{"compound": "CaMgSn6", "space_group": "P4/mmm, No. 123", "system": "neutral missing Sn atom (next to 2 Ca, 2 Mg and 8 Sn), 32-atom supercell, elemental reference states", "method": "r²SCAN+SOC", "remark": "doubtful: it includes the strain energy of another functional's geometry", "defect formation energy [eV]": 0.23}
{"compound": "Al5As3Se3", "space_group": "Pm, No. 6", "system": "neutral missing As atom (site 2 of 2), 33-atom supercell, elemental reference states", "method": "r²SCAN", "defect formation energy [eV]": 4.52}
{"compound": "Ca3SbBr3", "space_group": "Pm-3m, No. 221", "system": "neutral Br-on-Sb antisite defect, 28-atom supercell, elemental reference states", "method": "r²SCAN", "defect formation energy [eV]": 1.31}
{"compound": "MgNiSi3", "space_group": "I4mm, No. 107", "system": "neutral missing Si atom (5-fold site), 25-atom supercell, elemental reference states", "method": "HSE06", "remark": "doubtful: it includes the strain energy of another functional's geometry", "defect formation energy [eV]": 1.15}
{"compound": "CuGaSn3O8", "space_group": "Cm, No. 8", "system": "neutral missing O atom (site 2 of 6), 26-atom supercell, elemental reference states", "method": "SevenNet-0 (machine-learned potential)", "defect formation energy [eV]": 3.10}
{"compound": "ordered Ag3In0.5Al0.5", "space_group": "R-3, No. 148", "system": "neutral In self-interstitial, 32-atom supercell, elemental reference states", "method": "PBEsol", "defect formation energy [eV]": 0.18}
{"compound": "Ca3Mg2Ag", "space_group": "P4/mmm, No. 123", "system": "neutral missing Ca atom (13-fold site), 24-atom supercell, elemental reference states", "method": "HSE06", "remark": "doubtful: it includes the strain energy of another functional's geometry", "defect formation energy [eV]": 0.90}
{"compound": "Ga5AlSb6", "space_group": "Pm, No. 6", "system": "neutral missing Sb atom (site 6 of 6), 24-atom supercell, elemental reference states", "method": "SevenNet-0 (machine-learned potential)", "defect formation energy [eV]": 2.06}